Calculated properties

PW91 predicts that an ultrathin sheet of CoNiO₄ (+2% uniaxial strain along a shortest lattice vector) has a net magnetic moment μ of 0.2 Bohr magnetons per atom. PBE gives B1 gadolinium(III) nitride (-0.5% biaxial strain in the (110) plane) a net magnetic moment μ of 3.5 Bohr magnetons per atom. Measurements on unstrained GdN (Fm-3m) find a saturation moment per atom of 3.3 μB (0 K). PBE+U gives MnSe2O6 [P21/c] a net magnetic moment μ of 0.3 Bohr magnetons per atom. PBE+U gives Eu₅Au₂Bi [I4/mcm] a net magnetic moment μ of 4.6 Bohr magnetons per atom.